DFT results

- gas-phase dissociative ionization e⁻ + GeCl2(OtBu) → GeCl2⁺ + OtBu + 2 e⁻: r2SCAN-D4//ωB97X-D3(BJ) (remark: not checked against measurements) thermochemical reaction threshold ΔE(0 K) 11.79 eV